Computed values

| Formula | Space group | Functional | Result |
|---|---|---|---|
| NbIrIn | P-62m, hexagonal | r²SCAN | interband imaginary permittivity ε″ at 3 eV 19; interband imaginary permittivity ε″ at 5 eV 13 |
| GaSiTe3 | P-31m | r2SCAN+rVV10 | number of electrons in occupied 5p states per Te atom 4.2; normalized first moment of the occupied Te 5p projected density of states about the VBM -2.42 eV |
| HfPd4Zn2Sn | P4/mmm, tetragonal | r²SCAN | V/N 16 A^3/atom |
| GaCr5Se8 | C2/m, monoclinic | HSE06 | computed VBM–CBM gap 0.8 eV |
| Ac5Pu2S12 | C2/m, monoclinic | r2SCAN+rVV10 | distance between the nearest plutonium and sulfur atoms 2.59 Å; distance between the nearest actinium and sulfur atoms 2.93 Å |
| BaMnSnF6 | P3, trigonal | HSE06 | max abs(m) in Mn atomic spheres 4.22 Bohr magnetons |
| Ca2Co7P4 | Pmn21, orthorhombic | r²SCAN | distance between the nearest cobalt and phosphorus atoms 2.11 Å; distance between the nearest calcium and phosphorus atoms 2.80 Å |
| Ra2HgO2I2 | C2/m, monoclinic | r2SCAN shifted to the HSE06 gap + spin-orbit coupling | optical absorption edge at 1 μm⁻¹ (direct transitions only) 4.10 eV; computed absorption edge offset above E_g 0.18 eV; optical absorption edge at 10 μm⁻¹ (direct transitions only) 4.80 eV; linear absorption coefficient (direct transitions, 589 nm) 0.00 per μm; ideal solar conversion efficiency of a 0.5 micron thick PV cell without phonon-assisted absorption 0.0 % |